P-copper tungsten sulfide, biaxially strained by +3% in the (001) plane | rev-vdW-DF2 | energy relative to the unstrained cell: 13.76 meV/atom | mean in-plane stress, positive in tension: 3.132 GPa
Ga3Al5N3As5 in Cm, +1% biaxial strain in the (100) plane | PET-OMat-S (machine-learned potential) | energy relative to the unstrained cell: 1.624 meV/atom | mean in-plane stress, positive in tension: 1.347 GPa
Ba2ZrSnO6 in P4/mmm, -0.5% uniaxial strain along [100] | r2SCAN | energy relative to the unstrained cell: 0.362 meV/atom | uniaxial stress, positive in tension: -1.358 GPa
trigonal SiGe in No. 156, biaxially strained by +2.4% in the (0001) plane | PBEsol | energy relative to the unstrained cell: 14.16 meV/atom | mean in-plane stress, positive in tension: 4.243 GPa
orthorhombic metatelluric acid in No. 19, biaxially strained by -1.5% in the (001) plane | r2SCAN+D3(BJ) | energy relative to the unstrained cell: 1.148 meV/atom | mean in-plane stress, positive in tension: -0.851 GPa
GaAlBi2 in P3m1, +2% biaxial strain in the (0001) plane | PET-OMAD-S (machine-learned potential) | energy relative to the unstrained cell: 6.740 meV/atom | mean in-plane stress, positive in tension: 1.637 GPa
tetragonal ZnPdTi<sub>2</sub> in No. 123, biaxially strained by +1% in the (001) plane | MACE-MPA-0 (machine-learned potential) | energy relative to the unstrained cell: 1.055 meV/atom | mean in-plane stress, positive in tension: 1.073 GPa
tetragonal Hf<sub>2</sub>PbBaO<sub>6</sub> in No. 123, biaxially strained by +1.5% in the (110) plane | PBEsol | energy relative to the unstrained cell: 6.093 meV/atom | mean in-plane stress, positive in tension: 4.741 GPa
HfPtSe4 in P2/m, +2.4% biaxial strain in the (100) plane | PBE+D3(BJ) | energy relative to the unstrained cell: 8.854 meV/atom | mean in-plane stress, positive in tension: 2.562 GPa
tetragonal hafnium dioxide in No. 137, biaxially strained by -2% in the (110) plane | PBE | energy relative to the unstrained cell: 12.58 meV/atom | mean in-plane stress, positive in tension: -9.095 GPa
tetragonal CuNaSe in No. 129, under uniaxial strain of +1.2% in the [110] direction | PET-MAD-S 1.6 (machine-learned potential) | energy relative to the unstrained cell: 0.393 meV/atom | uniaxial stress, positive in tension: 0.533 GPa
rhombohedral ZnHg<sub>2</sub>Cd<sub>2</sub>Te<sub>5</sub> in No. 160, +1.5% (0001) biaxial strain, out-of-plane dimension fixed | PBEsol | energy relative to the unstrained cell: 4.521 meV/atom | mean in-plane stress, positive in tension: 1.333 GPa
tetragonal AlInHgTe<sub>4</sub> in No. 82, [110] axis strained by +2.4%, remaining dimensions unchanged | MACE-MPA-0 (machine-learned potential) | energy relative to the unstrained cell: 2.802 meV/atom | uniaxial stress, positive in tension: 1.016 GPa
hexagonal AgCuCs<sub>6</sub>O<sub>2</sub> in No. 187, -1.5% (0001) biaxial strain, out-of-plane dimension fixed | PBEsol | energy relative to the unstrained cell: 1.451 meV/atom | mean in-plane stress, positive in tension: -0.350 GPa
magnesia, biaxially strained by -0.8% in the (001) plane | PET-MAD-S 1.6 (machine-learned potential) | energy relative to the unstrained cell: 1.349 meV/atom | mean in-plane stress, positive in tension: -2.950 GPa
orthorhombic Ti<sub>3</sub>CaSr<sub>2</sub>O<sub>9</sub> in No. 65, under uniaxial strain of -1% in the [010] direction | LDA | energy relative to the unstrained cell: 1.143 meV/atom | uniaxial stress, positive in tension: -2.984 GPa
tetragonal GaScN<sub>2</sub> in No. 123, under uniaxial strain of -2.4% in the [100] direction | PBEsol | energy relative to the unstrained cell: 7.667 meV/atom | uniaxial stress, positive in tension: -9.789 GPa
MgZnO2 in P-4m2, +0.75% biaxial strain in the (001) plane | rigid-ion Morse (force field) | energy relative to the unstrained cell: 0.270 meV/atom | mean in-plane stress, positive in tension: 0.473 GPa
monoclinic Al<sub>4</sub>GaInN<sub>6</sub> in No. 8, biaxially strained by -2% in the (010) plane | PET-MAD-S 1.6 (machine-learned potential) | energy relative to the unstrained cell: 10.83 meV/atom | mean in-plane stress, positive in tension: -7.649 GPa
zinc-blende GaAs in F-43m, -2.4% biaxial strain in the (001) plane | PW91 | energy relative to the unstrained cell: 9.458 meV/atom | mean in-plane stress, positive in tension: -2.750 GPa
monoclinic NiPt<sub>3</sub>Ge<sub>2</sub>Si<sub>2</sub> in No. 6, [010], [100] shear strain component = +1.5% | SevenNet-0 (machine-learned potential) | energy relative to the unstrained cell: 0.318 meV/atom | shear stress: 0.441 GPa
8H-zinc(II) sulfide, biaxially strained by -1.5% in the (10-10) plane | Stillinger-Weber (force field) | energy relative to the unstrained cell: 3.055 meV/atom | mean in-plane stress, positive in tension: -1.783 GPa
monoclinic VTaSe<sub>5</sub> in No. 6, +2% (001) biaxial strain, out-of-plane dimension fixed | PBE+D3(BJ) | energy relative to the unstrained cell: 2.374 meV/atom | mean in-plane stress, positive in tension: 0.703 GPa
rhombohedral AlGa<sub>6</sub>P<sub>2</sub>As<sub>5</sub> in No. 160, under uniaxial strain of -1% in the [0001] direction | GFN1-xTB (tight binding) | energy relative to the unstrained cell: 0.702 meV/atom | uniaxial stress, positive in tension: -0.988 GPa